DFT results

rev-vdW-DF2 gives the band of the O-C stretch of CH3 bonded to O (mixed with the rock of CH3 bonded to O; one mode per cell) at the reacting site after the step Si-H* + Hf(MeCp)2Me(OMe) → Si-Hf(MeCp)2(OMe)* + CH4 on H–Si(100)(2×1) with one Si–H bond per dimer atom (1.2 nm² cell) (remark: not checked against measurements; the product may have lower forms) an IR intensity per cell with the field normal to the surface of 3.3 km/mol. PBE0-D3(BJ)//ωB97X-D3(BJ) predicts that the gas-phase reaction Ru(C2H5)Cp(CO)2 + Si(CH3)(OSiH3)3 → Ru(CH3)Cp(CO)2 + Si(OSiH3)3(CH2CH3) (second reactant: a molecular model of a methyl; surface modeled: a low-k organosilicate) (remark: not checked against measurements) has a Δ_rH(298 K) of 6.1 kJ mol⁻¹.